DFT results

Formula & Space group & System & Method & Remark & Result \\
\hline
InGaZnO$_4$ quenched into the amorphous state at 270 K ps⁻¹ & - & O atom (bonded to 2 Ga and 1 Zn; 3.15 Å from the defect) at an O vacancy with one H 3.5 Å away (charge -1; as H on metal; the missing O was bonded to 1 In and 3 Zn; the metals nearest to the vacant site are In at 1.6 Å, In at 1.8 Å, Zn at 2.0 Å, Zn at 3.6 Å and In at 3.9 Å) & r2SCAN & not checked against measurements; a learned potential made the glass; metals trap two of the electrons, and in HSE06 such forms are almost never as stable as charge +1; includes a lasting rearrangement of the glass; without the cell's charged background, about 0.2 eV higher per unit of positive charge; with the core hole its sign may differ & initial-state O 1s core-level binding energy shift relative to the O average in the defect-free film 0.33 eV; initial-state ΔBE(O 1s) vs. the same atom without the defect 0.12 eV \\
HfO2 & Pca21 & N on O's site next to N on O's site, charge +3, at a 3-fold site of O and a 4-fold site of O, C1 symmetry, local vibrational mode: the only one, mainly a stretch of N-N & r2SCAN & its lab check passed, but had no case like this & vibrational frequency in the harmonic approximation 1922 1/cm; harmonic wavenumber ν̃ with both of the defect's nitrogen-14 atoms replaced by nitrogen-15 1857 1/cm \\